First-principles data

Calculations on Ga at the Σ5 (001) twist grain boundary in fcc Cu (one solute atom per 0.64 nm²) with r²SCAN (remark: not checked against measurements) yield a surface binding energy of the solute relative to a substitutional site in bulk Cu, negative for binding, at the most stable site on either fracture surface of -0.42 eV.